Compound, Method, Remark, Result
a single In adatom at an A step (with a square microfacet) of Hf(0001), transition-state theory on PBEsol, "the same calculation in r2SCAN+rVV10 missed its lab check on barriers; only a scale, as the barrier is under 3 kT", terrace site-to-site jump frequency per path at 250 °C 1.2e+11 s⁻¹; terrace site-to-site jump frequency per path at 400 °C 2.3e+11 s⁻¹
isolated Zn adatom at the A-type step (square microfacet) of Pd(111), transition-state theory on RPBE with PBEsol's prefactor, the same calculation in r2SCAN+rVV10 missed its lab check on barriers; the slab's magnetism may be an artefact, terrace site-to-site jump frequency per path at 25 °C 3.4e+10 s⁻¹; terrace site-to-site jump frequency per path at 100 °C 7.8e+10 s⁻¹